[r²SCAN] BaBiF7 (Pa-3): average volume of barium atoms by Bader partitioning = 23.0 Å^3, average volume of bismuth atoms by Bader partitioning = 11.2 Å^3, average volume of fluorine atoms by Bader partitioning = 13.2 Å^3
[r²SCAN] Sr4CaAu5 (P4/mmm): wavelength of the reflectance dip = 480 nm, reflectivity at the bottom of the spectral dip = 22 %
[r²SCAN] Mg2Rh3 (C2/m): volume per atom = 16 Å³/atom
[r²SCAN] Na3Pt4Ge4 (I-43m): shortest Pt–Ge bond length = 2.35 Å, shortest Na–Ge bond length = 3.13 Å
[r²SCAN] La2Rh4GaSn3 (P-4m2): optical dielectric constant (real part, 633 nm) = 0.56, imaginary part of the dielectric function at 633 nm = 15
[r²SCAN+rVV10] Na2In2GeSe6 (Cc): number of 4p electrons per selenium atom in filled states = 4.6, occupied Se 4p band center relative to the valence band maximum = -1.65 eV
[r²SCAN shifted to the HSE06 gap] Sr2YbRuO6 (P21/c): computed E_onset − E_g = 0.01 eV, direct absorption onset at α = 10 μm⁻¹ = 3.38 eV, α_dir(589 nm) = 0.00 per μm, theoretical maximum power conversion efficiency of a 0.5 μm thick solar cell from direct absorption = 7.8 %
[r²SCAN] PbBi2O6 (P42/mnm): density of states at the Fermi level = 0.30 per eV per atom
[r²SCAN+rVV10] LaP (P63/mmc): intraband plasma frequency = 1.13 eV, √⟨v_F²⟩ = 4.51 ×10⁵ m/s, resistivity–mean free path product (ρλ) = 186 ×10⁻¹⁶ Ω m², smallest intraband plasma frequency = 0.60 eV, max. plasma freq. = 1.77 eV, resistivity–mean free path product along the best axis = 84.2 ×10⁻¹⁶ Ω m²
[r²SCAN+rVV10] BaLaPd2Sb2 (P-3m1): density of states at the Fermi level with spin-orbit coupling = 0.28 per eV per atom
[r²SCAN] CaAu2Zn2In (P-3m1): bare intraband plasma frequency ħω_p = 6.78 eV, minimum unscreened ħω_p over polarizations = 5.11 eV, lowest plasmon energy = 11.00 eV, plasmonic figure of merit −ε′/ε″ at 633 nm = 0.68, percentage of solar radiation absorbed by an opaque slab = 27 %, daylight transmittance of a 10 nm film = 24 %
[r²SCAN] La3RuPt2Sn3 (P-62m), tin-119 Mössbauer spectra: Sn isomer shift relative to CaSnO3 or SnO2 = 1.79 mm/s, nuclear quadrupole splitting of Sn = 1.21 mm/s, EFG tensor eigenvalue V_zz for Sn = -14.5 ×10²¹ V/m², asymmetry parameter of the electric field gradient at Sn = 0.23
[r²SCAN+rVV10 shifted to the HSE06 gap] FrCeAuS3 (Cmcm): computed E_onset − E_g = 0.23 eV, direct absorption onset at α = 10 μm⁻¹ = 2.12 eV, α_dir(589 nm) = 8.8 per μm, theoretical maximum power conversion efficiency of a 0.5 μm thick solar cell from direct absorption = 20.7 %
[r²SCAN] CaMgGa3 (I-4m2): average volume of calcium atoms by Bader partitioning = 15.1 Å^3, average volume of magnesium atoms by Bader partitioning = 6.8 Å^3, average volume of gallium atoms by Bader partitioning = 27.1 Å^3
[r²SCAN+U+rVV10] TlCaFeBr5 (C2/c): magnetic moment per atom = 0.0 μ_B/atom
[HSE] Cs2CoFeS4 (Fddd): computed E_g^dir = 1.42 eV
[r²SCAN] Sc6Sb2As3Te (C2/m): average QTAIM charge of Sc = 1.63 e, average QTAIM charge of Sb = -1.56 e, average QTAIM charge of As = -1.78 e, average QTAIM charge of Te = -1.31 e
[r²SCAN] NiPd14Cu (Amm2): μ_0M = 0.30 T, spin polarization ratio at the Fermi level = -67 %
[r²SCAN] ScRh2Si3 (I4/mmm): width of the photon-energy range with hyperbolic dispersion = 0.00 eV, average interband contribution to Im(ε) in the 800–2500 nm range = 37
[r²SCAN] Gd2ZrO5 (Cmcm): B/G ratio = 3.30, longitudinal wave speed c_L = 5.71 km s⁻¹, transverse sound velocity = 2.65 km s⁻¹, average sound velocity = 2.99 km s⁻¹, T_Debye = 352 K, glass limit of κ_lat = 0.96 W/(m K)
[r²SCAN] Na2TcCl2F4 (C2/m): μ_0M = 0.22 T
[r²SCAN] La4PdN (C2/c): average volume of lanthanum atoms by Bader partitioning = 29.0 Å^3, average volume of palladium atoms by Bader partitioning = 34.8 Å^3, average volume of nitrogen atoms by Bader partitioning = 15.2 Å^3
[r²SCAN+U] K2V(CO3)(PO4) (P21/m): V quadrupolar coupling magnitude = 9.17 MHz, V NQR frequency ν_NQR (highest line) = 1.93 MHz, EFG tensor eigenvalue V_zz for C = 2.73 ×10²¹ V/m², asymmetry parameter of the electric field gradient at C = 0.48, EFG tensor eigenvalue V_zz for P = -2.61 ×10²¹ V/m², asymmetry parameter of the electric field gradient at P = 0.26
[r²SCAN+rVV10] Cu2MnSnTe2Se2 (C2): number of 5p electrons per tin atom in filled states = 2.1, number of 5s electrons per tellurium atom in filled states = 1.8, occupied Te 5s band center relative to the valence band maximum = -11.73 eV, number of 5p electrons per tellurium atom in filled states = 4.6, occupied Te 5p band center relative to the valence band maximum = -3.19 eV, number of 4p electrons per selenium atom in filled states = 4.8